DFT results

Q: What does r2SCAN+rVV10 give for cesium rubidium selenide (CsRbSe5) [Cm]?
A: The cesium electric field gradient (V_zz) is -6.35 ×10²¹ V/m², the η_Q(Cs) is 0.17, the absolute value of eQV_zz/h at the cesium nucleus is 0.527 MHz, the highest Cs NQR frequency is 0.113 MHz, the rubidium electric field gradient (V_zz) is -2.56 ×10²¹ V/m² and the η_Q(Rb) is 0.01.

Task: estimate the r2SCAN+rVV10 result for C17H13AgClN3S [P-1].
Answer: silver electric field gradient (V_zz) -24.2 ×10²¹ V/m², η_Q(Ag) 0.47, sulfur electric field gradient (V_zz) 17.1 ×10²¹ V/m², η_Q(S) 0.90, absolute value of eQV_zz/h at the sulfur nucleus 28.7 MHz and highest S NQR frequency 16.2 MHz

Q: What does r²SCAN give for Ag2Al intermetallic [P2_1/m]?
A: The aluminum electric field gradient (V_zz) is -0.85 ×10²¹ V/m², the η_Q(Al) is 0.55, the absolute value of eQV_zz/h at the aluminum nucleus is 3.00 MHz and the highest Al NQR frequency is 0.855 MHz.

Q: What does r2SCAN+rVV10 give for Cl7 Cs2 Nb3 O5 [C2/c]?
A: The cesium electric field gradient (V_zz) is -3.98 ×10²¹ V/m², the η_Q(Cs) is 0.95, the absolute value of eQV_zz/h at the cesium nucleus is 0.330 MHz and the highest Cs NQR frequency is 0.064 MHz.